Si27C18O45H54 model of organosilicate glass (SiCOH) with a methyl-to-silicon ratio of 2:3, reaction Si-CH3 + H2O → Si-OH + CH4 of one molecule with one Si-CH3 bond, attack on Si bonded to 3 O and 1 C, cleaving one typical 1.84 Å bond to C that carries 3 H and 1 Si, at 110°, 111° and 111° to that bond by transition-state theory on r2SCAN+rVV10 (remark: not checked against measurements; the glass is a bond-switching model; no tunnelling or back reaction) => common logarithm of the preexponential factor A in s⁻¹ (T = 900 °C, zero-point contribution included) 11.0
borophosphosilicate glass with three B and two P to 14 Si (modelled as Si28B6P4O75), reaction P-O + H2 → P-H + H-O of one molecule with one P-O bond, at one 1.57 Å bond picked as typical, with the attacked P bonded to 4 O, and the leaving O to 1 P and 1 Si at an angle of 128° to the bond by transition-state theory on r2SCAN+rVV10 (remark: not checked against measurements; the glass is a bond-switching model; the highest of 2 saddles; the H passes by way of another atom; a higher saddle may lie on the way; no tunnelling or back reaction) => common logarithm of the preexponential factor A in s⁻¹ (T = 25 °C, zero-point contribution included) 10.8, log₁₀ k (k in s⁻¹, from the reactant complex, 400 °C) -6.0, reaction rate per bond at 400 °C in equilibrium with a gas reservoir at 1 bar (log10 of the value in s⁻¹) -10.0, common logarithm of the preexponential factor A in s⁻¹ (T = 400 °C, zero-point contribution included) 10.6, log₁₀ k (k in s⁻¹, from the reactant complex, 900 °C) 0.9, reaction rate per bond at 900 °C in equilibrium with a gas reservoir at 1 bar (log10 of the value in s⁻¹) -3.0
MgSiO3 glass, reaction Mg-O + H2O → Mg-OH + H-O of one molecule with one Mg-O bond, for a single typical 1.99 Å bond, target Mg 5-fold coordinated by O, leaving O attached to 1 Si and 2 Mg at 121° and 145° to the bond by transition-state theory on r2SCAN+rVV10 (remark: not checked against measurements; a learned potential made the glass; other bonds change too; includes the molecule's move from another atom, where it may react more easily; rough, as the saddle's unstable mode wasn't resolved; the attacked bond doesn't fully break; the product is barely a minimum; no tunnelling or back reaction) => common logarithm of the preexponential factor A in s⁻¹ (T = 25 °C, zero-point contribution included) 13.2, common logarithm of the preexponential factor A in s⁻¹ (T = 400 °C, zero-point contribution included) 13.1, common logarithm of the preexponential factor A in s⁻¹ (T = 900 °C, zero-point contribution included) 13.1
silicon-rich hydrogenated amorphous silicon nitride (SiN:H) with 13% H (modelled as Si52N56H16), reaction Si-Si + H2O → Si-OH + H-Si of one molecule with one Si-Si bond, at one 2.5 Å bond picked as typical, with the attacked Si bonded to 3 N and 1 Si, and the leaving Si to 3 N and 1 Si at angles of 81°, 109° and 133° to the bond by transition-state theory on r2SCAN+rVV10 (remark: not checked against measurements; the glass is a bond-switching model; the attacked bond doesn't fully break; no tunnelling or back reaction) => common logarithm of the preexponential factor A in s⁻¹ (T = 25 °C, zero-point contribution included) 13.6, log₁₀ k (k in s⁻¹, from the reactant complex, 400 °C) -4.1, reaction rate per bond at 400 °C in equilibrium with a gas reservoir at 1 bar (log10 of the value in s⁻¹) -6.2, common logarithm of the preexponential factor A in s⁻¹ (T = 400 °C, zero-point contribution included) 12.3, log₁₀ k (k in s⁻¹, from the reactant complex, 900 °C) 2.4, reaction rate per bond at 900 °C in equilibrium with a gas reservoir at 1 bar (log10 of the value in s⁻¹) -1.5
organosilicate glass (SiCOH) with one methyl group to each Si (modelled as Si22C22O33H66), reaction Si-O + HCl → Si-Cl + H-O of one molecule with one Si-O bond, at one 1.65 Å bond picked for a low product, with the attacked Si bonded to 3 O and 1 C, and the leaving O to 2 Si at an angle of 128° to the bond by transition-state theory on r2SCAN+rVV10 (remark: not checked against measurements; the glass is a bond-switching model; rough, as the saddle's unstable mode wasn't resolved; no tunnelling or back reaction) => common logarithm of the preexponential factor A in s⁻¹ (T = 25 °C, zero-point contribution included) 11.0, log₁₀ k (k in s⁻¹, from the reactant complex, 400 °C) 1.9, reaction rate per bond at 400 °C in equilibrium with a gas reservoir at 1 bar (log10 of the value in s⁻¹) -3.5, common logarithm of the preexponential factor A in s⁻¹ (T = 400 °C, zero-point contribution included) 11.5, log₁₀ k (k in s⁻¹, from the reactant complex, 900 °C) 6.2, reaction rate per bond at 900 °C in equilibrium with a gas reservoir at 1 bar (log10 of the value in s⁻¹) 0.3
a-SiCN:H (21 at.% H, Si46N32C26H28), reaction Si-H + HF → Si-F + H2 of one molecule with one Si-H bond, at one 1.49 Å bond picked as typical, with the attacked Si bonded to H at 1.49, N at 1.80, C at 1.88 and C at 1.96 Å, and the leaving H to 1 Si by transition-state theory on r2SCAN+rVV10 (remark: not checked against measurements; the glass is a bond-switching model; no tunnelling or back reaction) => common logarithm of the preexponential factor A in s⁻¹ (T = 25 °C, zero-point contribution included) 13.7, common logarithm of the preexponential factor A in s⁻¹ (T = 400 °C, zero-point contribution included) 13.5, common logarithm of the preexponential factor A in s⁻¹ (T = 900 °C, zero-point contribution included) 13.5
Si36F8O68 model of FSG (SiOF) containing 7 atom % F, reaction Si-O + NH3 → Si-NH2 + H-O of one molecule with one Si-O bond, representative scissile bond of 1.62 Å, attacked Si center 4-fold coordinated by O, departing O 2-fold by Si with a bond angle of 142° by transition-state theory on r2SCAN+rVV10 (remark: not checked against measurements; the glass is a bond-switching model; other bonds change too; includes the molecule's move from another atom, where it may react more easily; no tunnelling or back reaction) => common logarithm of the preexponential factor A in s⁻¹ (T = 25 °C, zero-point contribution included) 14.5, log₁₀ k (k in s⁻¹, from the reactant complex, 400 °C) 0.1, common logarithm of the preexponential factor A in s⁻¹ (T = 400 °C, zero-point contribution included) 13.6, log₁₀ k (k in s⁻¹, from the reactant complex, 900 °C) 5.6, common logarithm of the preexponential factor A in s⁻¹ (T = 900 °C, zero-point contribution included) 13.3
amorphous Si40C44H60 (SiC:H, [H] = 42 at.%), reaction Si-C + HF → Si-F + H-C of one molecule with one Si-C bond, for cleavage of one typical Si–C bond of length 1.89 Å, Si center bound to 4 C, departing C bound to 2 H and 2 Si, angles at C of 105°, 107° and 115° to the bond by transition-state theory on r2SCAN+rVV10 (remark: not checked against measurements; the glass is a bond-switching model; the highest of 2 saddles; a higher saddle may lie on the way; no tunnelling or back reaction) => common logarithm of the preexponential factor A in s⁻¹ (T = 900 °C, zero-point contribution included) 12.2
amorphous SiN:H containing 20 at.% hydrogen (modeled as Si44N62H26), reaction Si-N + NH3 → Si-NH2 + H-N of one molecule with one Si-N bond, for one representative 1.71 Å Si–N bond, attacked Si coordinated by 4 N, leaving N by 3 Si, at 111° and 131° to the breaking bond by transition-state theory on r2SCAN+rVV10 (remark: not checked against measurements; the glass is a bond-switching model; the attacked bond doesn't fully break; no tunnelling or back reaction) => common logarithm of the preexponential factor A in s⁻¹ (T = 900 °C, zero-point contribution included) 13.1
a-SiCN:H (39 at.% H, Si36N22C28H54), reaction Si-CH3 + HBr → Si-Br + CH4 of one molecule with one Si-CH3 bond, attack on Si bonded to 2 N and 2 C, cleaving one typical 1.86 Å bond to C that carries 3 H and 1 Si, at 110°, 111° and 112° to that bond by transition-state theory on r2SCAN+rVV10 (remark: not checked against measurements; the glass is a bond-switching model; no tunnelling or back reaction) => common logarithm of the preexponential factor A in s⁻¹ (T = 900 °C, zero-point contribution included) 13.3
amorphous SiOCN with 11% H (modelled as Si40O40N18C10H14), reaction Si-C + HF → Si-F + H-C of one molecule with one Si-C bond, at one 1.98 Å bond picked for a low transition state, with the attacked Si bonded to 2 O, 1 N and 1 C, and the leaving C to 2 H and 2 Si at angles of 97°, 109° and 140° to the bond by transition-state theory on r2SCAN+rVV10 (remark: not checked against measurements; the glass is a bond-switching model; no tunnelling or back reaction) => common logarithm of the preexponential factor A in s⁻¹ (T = 900 °C, zero-point contribution included) 13.0
Si32C16O48H32 model of organosilicate glass (SiCOH) in which one bridge in four is CH2, reaction Si-C + NH3 → Si-NH2 + H-C of one molecule with one Si-C bond, attack on Si bonded to 2 O and 2 C, cleaving one typical 1.87 Å bond to C that carries 2 H and 2 Si, at 108°, 108° and 120° to that bond by transition-state theory on r2SCAN+rVV10 (remark: not checked against measurements; the glass is a bond-switching model; no tunnelling or back reaction) => common logarithm of the preexponential factor A in s⁻¹ (T = 25 °C, zero-point contribution included) 13.9, log₁₀ k (k in s⁻¹, from the reactant complex, 400 °C) -6.6, reaction rate per bond at 400 °C in equilibrium with a gas reservoir at 1 bar (log10 of the value in s⁻¹) -11.8, common logarithm of the preexponential factor A in s⁻¹ (T = 400 °C, zero-point contribution included) 12.8, log₁₀ k (k in s⁻¹, from the reactant complex, 900 °C) 1.3, reaction rate per bond at 900 °C in equilibrium with a gas reservoir at 1 bar (log10 of the value in s⁻¹) -4.2
SiO2 (amorphous, Si:OH = 6:1, model formula Si36O75H6), reaction Si-OH + H2 → Si-H + H2O of one molecule with one Si-OH bond, for cleavage of one typical Si–O bond of length 1.61 Å, Si center bound to 4 O, departing O bound to 1 H and 1 Si, Si–O–H angle 127° by transition-state theory on r2SCAN+rVV10 (remark: not checked against measurements; the glass is a bond-switching model; no tunnelling or back reaction) => common logarithm of the preexponential factor A in s⁻¹ (T = 900 °C, zero-point contribution included) 9.0
compacted amorphous SiO2, reaction Si-O + H2O → Si-OH + H-O of one molecule with one Si-O bond, breaking one 1.65 Å bond, chosen for its low saddle-point energy, between an attacked Si with 4 O ligands and a leaving O linking 2 Si at an angle of 123° by transition-state theory on r2SCAN+rVV10 (remark: not checked against measurements; the glass is a bond-switching model; no tunnelling or back reaction) => common logarithm of the preexponential factor A in s⁻¹ (T = 25 °C, zero-point contribution included) 15.0, log₁₀ k (k in s⁻¹, from the reactant complex, 400 °C) 10.2, reaction rate per bond at 400 °C in equilibrium with a gas reservoir at 1 bar (log10 of the value in s⁻¹) 4.8, common logarithm of the preexponential factor A in s⁻¹ (T = 400 °C, zero-point contribution included) 14.0, log₁₀ k (k in s⁻¹, from the reactant complex, 900 °C) 11.6, reaction rate per bond at 900 °C in equilibrium with a gas reservoir at 1 bar (log10 of the value in s⁻¹) 5.0
organosilicate glass (SiCOH) with CH3/Si = 1/3 (Si30C10O55H30 model), reaction Si-O + NH3 → Si-NH2 + H-O of one molecule with one Si-O bond, breaking one 1.63 Å bond, chosen for its low saddle-point energy, between an attacked Si with 4 O ligands and a leaving O linking 2 Si at an angle of 126° by transition-state theory on r2SCAN+rVV10 (remark: not checked against measurements; the glass is a bond-switching model; no tunnelling or back reaction) => common logarithm of the preexponential factor A in s⁻¹ (T = 25 °C, zero-point contribution included) 10.8, log₁₀ k (k in s⁻¹, from the reactant complex, 400 °C) 3.0, reaction rate per bond at 400 °C in equilibrium with a gas reservoir at 1 bar (log10 of the value in s⁻¹) 0.4, common logarithm of the preexponential factor A in s⁻¹ (T = 400 °C, zero-point contribution included) 10.3, log₁₀ k (k in s⁻¹, from the reactant complex, 900 °C) 5.9, reaction rate per bond at 900 °C in equilibrium with a gas reservoir at 1 bar (log10 of the value in s⁻¹) 2.4
As2Se3 glass, reaction As-As + H2O → As-OH + H-As of one molecule with one As-As bond, at one 2.48 Å bond picked as typical, with the attacked As bonded to 2 Se and 1 As, and the leaving As to 2 Se and 1 As at angles of 87° and 88° to the bond by transition-state theory on r2SCAN+rVV10 (remark: not checked against measurements; a learned potential made the glass; other bonds change too; no tunnelling or back reaction) => common logarithm of the preexponential factor A in s⁻¹ (T = 25 °C, zero-point contribution included) 14.0, log₁₀ k (k in s⁻¹, from the reactant complex, 400 °C) -3.7, reaction rate per bond at 400 °C in equilibrium with a gas reservoir at 1 bar (log10 of the value in s⁻¹) -7.6, common logarithm of the preexponential factor A in s⁻¹ (T = 400 °C, zero-point contribution included) 12.8, log₁₀ k (k in s⁻¹, from the reactant complex, 900 °C) 2.9, reaction rate per bond at 900 °C in equilibrium with a gas reservoir at 1 bar (log10 of the value in s⁻¹) -2.1
non-crystalline SiBCN with 8 atom % H (represented by Si28B24N54C8H10), reaction Si-N + NH3 → Si-NH2 + H-N of one molecule with one Si-N bond, for one representative 1.75 Å Si–N bond, attacked Si coordinated by 4 N, leaving N by 3 Si, at 99° and 125° to the breaking bond by transition-state theory on r2SCAN+rVV10 (remark: not checked against measurements; the glass is a bond-switching model; the attacked bond doesn't fully break; no tunnelling or back reaction) => common logarithm of the preexponential factor A in s⁻¹ (T = 25 °C, zero-point contribution included) 11.2, common logarithm of the preexponential factor A in s⁻¹ (T = 400 °C, zero-point contribution included) 10.5, common logarithm of the preexponential factor A in s⁻¹ (T = 900 °C, zero-point contribution included) 10.3
phosphosilicate glass with one P to eight Si (modelled as Si32P4O74), reaction P-O + HF → P-F + H-O of one molecule with one P-O bond, at one 1.57 Å bond picked as typical, with the attacked P bonded to 4 O, and the leaving O to 1 P and 1 Si at an angle of 132° to the bond by transition-state theory on r2SCAN+rVV10 (remark: not checked against measurements; the glass is a bond-switching model; other bonds change too; the highest of 2 saddles; the H passes by way of another atom; a higher saddle may lie on the way; no tunnelling or back reaction) => common logarithm of the preexponential factor A in s⁻¹ (T = 900 °C, zero-point contribution included) 12.9
H-free amorphous silicon oxycarbide with 9 at.% C (Si42C10O64 model), reaction Si-O + HF → Si-F + H-O of one molecule with one Si-O bond, cleavage of one 1.68 Å bond chosen for a low-lying product, between an attacked Si bonded to 3 O and 1 C and a leaving O bridging 2 Si at an angle of 125° by transition-state theory on r2SCAN+rVV10 (remark: not checked against measurements; the glass is a bond-switching model; no tunnelling or back reaction) => common logarithm of the preexponential factor A in s⁻¹ (T = 900 °C, zero-point contribution included) 12.1
SiOₓ (amorphous, x = 1.75, cell formula Si40O70), reaction Si-Si + HF → Si-F + H-Si of one molecule with one Si-Si bond, at one representative 2.32 Å bond, attacked Si coordinated to 3 O and 1 Si, leaving Si coordinated to 3 O and 1 Si at 104°, 114° and 115° to that bond by transition-state theory on r2SCAN+rVV10 (remark: not checked against measurements; the glass is a bond-switching model; other bonds change too; no tunnelling or back reaction) => common logarithm of the preexponential factor A in s⁻¹ (T = 900 °C, zero-point contribution included) 12.4
Si4O5N2 glass, reaction Si-N + NH3 → Si-NH2 + H-N of one molecule with one Si-N bond, at one Si–N bond (1.81 Å) chosen for its low-lying transition state, where the attacked Si has 2 O and 2 N neighbors and the leaving N has 3 Si, at 86° and 150° to the bond by transition-state theory on r2SCAN+rVV10 (remark: not checked against measurements; a learned potential made the glass; other bonds change too; includes the molecule's move from another atom, where it may react more easily; no tunnelling or back reaction) => common logarithm of the preexponential factor A in s⁻¹ (T = 25 °C, zero-point contribution included) 13.3, log₁₀ k (k in s⁻¹, from the reactant complex, 400 °C) 4.6, common logarithm of the preexponential factor A in s⁻¹ (T = 400 °C, zero-point contribution included) 12.9, log₁₀ k (k in s⁻¹, from the reactant complex, 900 °C) 8.0, common logarithm of the preexponential factor A in s⁻¹ (T = 900 °C, zero-point contribution included) 12.7
SiOₓ (amorphous, x = 1.5, cell formula Si44O66), reaction Si-Si + H2O → Si-OH + H-Si of one molecule with one Si-Si bond, at one representative 2.31 Å bond, attacked Si coordinated to 1 O and 3 Si, leaving Si coordinated to 3 O and 1 Si at 105°, 111° and 116° to that bond by transition-state theory on r2SCAN+rVV10 (remark: not checked against measurements; the glass is a bond-switching model; other bonds change too; no tunnelling or back reaction) => common logarithm of the preexponential factor A in s⁻¹ (T = 25 °C, zero-point contribution included) 14.0, log₁₀ k (k in s⁻¹, from the reactant complex, 400 °C) -5.8, reaction rate per bond at 400 °C in equilibrium with a gas reservoir at 1 bar (log10 of the value in s⁻¹) -8.2, common logarithm of the preexponential factor A in s⁻¹ (T = 400 °C, zero-point contribution included) 12.7, log₁₀ k (k in s⁻¹, from the reactant complex, 900 °C) 1.7, reaction rate per bond at 900 °C in equilibrium with a gas reservoir at 1 bar (log10 of the value in s⁻¹) -2.4
borosilicate glass with an atomic ratio B:Si = 4:15 (modeled as Si30B8O72), reaction B-O + H2O → B-OH + H-O of one molecule with one B-O bond, site selected for a low-lying product state, B–O distance 1.37 Å, first shell of 3 O for the attacked B and 2 B for the leaving O, B–O–B = 130° by transition-state theory on r2SCAN+rVV10 (remark: not checked against measurements; the glass is a bond-switching model; no tunnelling or back reaction) => common logarithm of the preexponential factor A in s⁻¹ (T = 25 °C, zero-point contribution included) 14.7, log₁₀ k (k in s⁻¹, from the reactant complex, 400 °C) 6.7, reaction rate per bond at 400 °C in equilibrium with a gas reservoir at 1 bar (log10 of the value in s⁻¹) 1.6, common logarithm of the preexponential factor A in s⁻¹ (T = 400 °C, zero-point contribution included) 13.6, log₁₀ k (k in s⁻¹, from the reactant complex, 900 °C) 9.3, reaction rate per bond at 900 °C in equilibrium with a gas reservoir at 1 bar (log10 of the value in s⁻¹) 3.2
Si2N2O glass, reaction Si-O + NH3 → Si-NH2 + H-O of one molecule with one Si-O bond, one bond selected for low E_TS, r = 1.63 Å, θ(Si–O–Si) = 122°, nearest neighbors of attacked Si: 3 O and 1 N, of leaving O: 2 Si by transition-state theory on r2SCAN+rVV10 (remark: not checked against measurements; a learned potential made the glass; the attacked bond doesn't fully break; no tunnelling or back reaction) => common logarithm of the preexponential factor A in s⁻¹ (T = 900 °C, zero-point contribution included) 13.6